Calculated properties

According to r2SCAN+rVV10, Pd at the Zn position in rhombohedral Li2CdZnP2 (No. 160) (biaxial ε∥ = +2% in (0001) ({111} in cubic indices), 1/4 substitution) (remark: doubtful: it includes the strain energy of another functional's geometry) has a substitutional energy of 0.87 eV.